DFT results

monoclinic Al1 Cs3 O3 (P21/c, monoclinic), shear strain of +1.5% between the [100] and [010] directions
functional: PBEsol
mean distance to the nearest neighbour: 2.243 Å
shortest distance from Al to its first shell of neighbours: 1.759 Å
longest distance from Al to its first shell of neighbours: 1.843 Å

W6Mo (Fmmm), +1% biaxial strain in the (010) plane
functional: PBE
volume: 16.4 Å³/atom

rhombohedral Ag2 Au1 In1 Pd1 (R3m, rhombohedral), ε_biax = -3.6% in the (0001) plane, all other strains zero
functional: r2SCAN
mean distance to the nearest neighbour: 2.779 Å
shortest distance from Au to its first shell of neighbours: 2.852 Å
longest distance from Au to its first shell of neighbours: 2.919 Å

trigonal Al1 O3 Y1 (P3m1, trigonal)
functional: HSE06
computed smallest direct gap: 4.421 eV

Sr2HfSnO6 (P4/m)
functional: PBE
energy of formation: -2.81 eV/atom

HfSSe (C2/m), +0.75% shear strain between [010] and [001]
functional: optB88-vdW
remark: without LO-TO splitting
top optical phonon: 307 cm-1

trigonal As6 B3 Ga2 Sb1 (P3m1, trigonal)
functional: LDA
density of states within about 0.4 eV of the Fermi level: 0.378 states/eV per atom

Fe6Co5Ni (Cmmm), -0.5% biaxial strain in the (001) plane
functional: PBEsol
net moment: 2.13 μB/atom

tetragonal Cu1 Hg2 Ru1 (P4/mmm, tetragonal)
functional: PBE
energy of formation: 0.45 eV/atom

hexagonal Mo1 N1 (P63/mmc, hexagonal), shear strain of +5.4% between the [1-100] and [0001] directions
functional: PET-MAD-S 1.6 (machine-learned potential)
energy relative to the unstrained cell: 15.92 meV/atom
shear stress: 9.692 GPa

monoclinic Co2 Fe5 Mn1 Ni1 Pt1 (Pm, monoclinic)
functional: optB86b-vdW
net moment: 1.93 μB/atom

orthorhombic Cr1 Mg2 O8 Se1 (Amm2, orthorhombic)
functional: CHGNet 0.3.0 (machine-learned potential)
remark: without LO-TO splitting
top optical phonon: 848 cm-1

tetragonal Bi1 K1 O6 Ti2 (P4/mmm, tetragonal), with the lattice vectors of KBiZr2O6
functional: PBEsol
remark: doubtful
hole mass (harmonic mean over directions): 1.706 m_e

orthorhombic Ba1 O6 Sr1 Zr2 (Amm2, orthorhombic), ε_biax = +3% in the (010) plane, all other strains zero
functional: PBE
remark: doubtful
energy relative to the unstrained cell: 24.34 meV/atom

trigonal C3 Ge1 Sn4 (P3m1, trigonal), (11-20) biaxial strain, ε = -0.75%
functional: LDA
volume: 17.5 Å³/atom

Rb2Mn6O7 (P42/mnm)
functional: PBE+U
largest spin moment on one atom: 4.570 μB